{"formula": "monoclinic VNbSb4 (010) surface", "sg": "Cm, No. 8", "case": "3.6 Å thick film", "xc": "HSE06", "remark": "doubtful: it includes the strain energy of another functional's geometry", "surface energy [J/m2]": 0.88}
{"formula": "tetragonal Cu3Pt (100) surface", "sg": "I4/mmm, No. 139", "case": "7.4 Å thick film", "xc": "r²SCAN", "surface energy [J/m2]": 1.85}
{"formula": "hexagonal Ga6ScY2 (10-10) surface", "sg": "P6/mmm, No. 191", "case": "19.0 Å thick film", "xc": "r²SCAN", "remark": "doubtful: it includes the strain energy of another functional's geometry", "surface energy [J/m2]": 1.16}
{"formula": "Co4PdNi", "sg": "P3m1", "case": "(11-20) surface, 7.6 Å film", "xc": "PET-OMat-S (machine-learned potential)", "surface energy [J/m2]": 2.14}
{"formula": "hexagonal GaV4MgC2 (11-20) surface", "sg": "P-6m2, No. 187", "case": "5.8 Å thick film", "xc": "HSE06", "remark": "doubtful: it includes the strain energy of another functional's geometry", "surface energy [J/m2]": 2.59}
{"formula": "elpasolite CrNaK2F6 (110) surface", "case": "8.8 Å thick film", "xc": "r²SCAN", "surface energy [J/m2]": 0.55}
{"formula": "MgTi2Nb", "sg": "P4/mmm", "case": "(110) surface, 4.7 Å film", "xc": "r²SCAN", "surface energy [J/m2]": 1.67}
{"formula": "tetragonal Fr4OCl2 (100) surface", "sg": "I4/mmm, No. 139", "case": "5.8 Å thick film", "xc": "r²SCAN", "surface energy [J/m2]": 0.07}
{"formula": "orthorhombic mercury(II) selenide (110) surface", "sg": "Pmn21, No. 31", "case": "7.8 Å thick film", "xc": "PBEsol", "remark": "doubtful: the cells may differ in a second way, such as a distortion that only some of them made, so their differences needn't come from the stated change", "surface energy [J/m2]": 0.05}
{"formula": "rhombohedral BiInTe2 (11-20) surface", "sg": "R3m, No. 160", "case": "6.6 Å thick film", "xc": "HSE06", "surface energy [J/m2]": 0.28}
{"formula": "tetragonal AuPd8 (100) surface", "sg": "I4/mmm, No. 139", "case": "16.5 Å thick film", "xc": "PET-MAD-S 1.6 (machine-learned potential)", "surface energy [J/m2]": 1.76}
{"formula": "orthorhombic FeTiSi (010) surface", "sg": "Pnma, No. 62", "case": "5.8 Å thick film", "xc": "PBEsol", "surface energy [J/m2]": 2.93}